DFT results

Co₄ZnGa₃ in R-3m, No. 166, (10-10) slab, d_slab = 3.5 Å
functional: PBEsol
specific surface energy: 2.1 J m-2